Simulation summary

- ScAg$_2$InO$_4$ (P$\bar{3}$m1): MACE-MPA-0 (machine-learned potential) shear modulus (Hill average) 34.15 GPa, Young's modulus (Hill average) 92.63 GPa, elastic constant C11 164.1 GPa, elastic constant C12 59.61 GPa, elastic constant C13 66.78 GPa, elastic constant C33 282.2 GPa